Q: What does WC give for Ag2CuSbTe4 (space group I-42m, tetragonal)?
A: The density of states within about 0.2 eV of the Fermi energy is 0.447 states/eV per atom.

Q: What does DFT (LDA) give for PdAuNiSn (space group P3m1, trigonal) (on the lattice of InAuNiSn)?
A: The density of states within about 0.2 eV of the Fermi energy is 0.498 states/eV per atom and the average Fermi velocity is 4.646 10⁵ m/s.

Q: What does DFT-PBEsol give for MoAl2 (space group P4/mmm, tetragonal)?
A: The density of states within about 0.2 eV of the Fermi energy is 0.492 states/eV per atom, the average Fermi velocity is 4.279 10⁵ m/s, the direction-averaged Drude plasma frequency is 3.860 eV, the bare in-plane plasma frequency ωp,ab is 3.963 eV, the c-axis Drude plasma frequency is 3.646 eV and the directionally averaged resistivity–mean free path product is 15.44 10⁻¹⁶ Ω m².

Q: What does r2SCAN+rVV10 give for PtNiCuAl3 (space group P3m1, trigonal) (+2.4% uniaxial strain along [1-100], other dimensions held)?
A: The density of states within about 0.2 eV of the Fermi energy is 0.239 states/eV per atom and the applied uniaxial stress (σ > 0 for tension) is 6.305 GPa.

Q: What does MGGAC give for AsAlNP (space group P2221)?
A: The density of states within about 0.2 eV of the Fermi energy is 0.057 states/eV per atom.

Q: What does r2SCAN+rVV10 give for Y2Zn2Te (space group P-6m2)?
A: The density of states within about 0.2 eV of the Fermi energy is 0.552 states/eV per atom.

Task: estimate the DFT (LDA) result for Sr4ZnIn (space group P4/mmm, tetragonal) (+2.4% uniaxial strain along [001]).
Answer: density of states within about 0.2 eV of the Fermi energy 0.609 states/eV per atom, elastic strain energy 1.421 meV per atom and applied uniaxial stress (σ > 0 for tension) 0.627 GPa

Task: estimate the DFT-r2SCAN result for C16 Zr2Ni (+0.75% uniaxial strain along [110]).
Answer: density of states within about 0.2 eV of the Fermi energy 0.941 states/eV per atom, elastic strain energy 0.095 meV per atom and applied uniaxial stress (σ > 0 for tension) 0.163 GPa

Task: estimate the DFT-HSE06 result for YNiAuZn (space group R3m, rhombohedral) (+0.75% biaxial strain in the (0001) plane).
Answer: density of states within about 0.2 eV of the Fermi energy 0.459 states/eV per atom, average Fermi velocity 6.603 10⁵ m/s, elastic strain energy 1.027 meV per atom and mean in-plane stress σ∥ (positive = tensile) 1.128 GPa

Task: estimate the WC result for Mo3RhPt2 (space group P4/mmm) (on the lattice of Ta3RhPt2).
Answer: density of states within about 0.2 eV of the Fermi energy 0.954 states/eV per atom

Q: What does AM05 give for Co2HfSi2 (space group I4/mmm, tetragonal)?
A: The density of states within about 0.2 eV of the Fermi energy is 0.508 states/eV per atom.

Task: estimate the vdW-DF3-opt2 result for BaIrZnIn (space group R3m, rhombohedral).
Answer: density of states within about 0.2 eV of the Fermi energy 0.653 states/eV per atom and average Fermi velocity 3.584 10⁵ m/s